[r2SCAN meta-GGA] grain-boundary Pd in fcc Cu, S11 (113)[1-10] symmetric tilt boundary, on a Cu site at a distance of 1.2 Å from the grain boundary plane, 1 solute atom per 0.85 nm² of boundary (remark: this method missed its lab check): dopant or impurity segregation energy, bulk Cu substitutional site as zero (negative if trapped) = -0.02 eV